{"formula": "diffusion of the interstitial N along the coincidence interface of Al3Sc(111) with two sheets of graphene", "case": "3:16 coincidence cell, 30° rotation, graphene strained 1.8% and 1.8%", "xc": "rev-vdW-DF2", "remark": "the same calculation in r2SCAN missed its lab check; an idealized interface", "segregation energy from the same defect in bulk Al3Sc (negative if bound) [eV]": -0.61}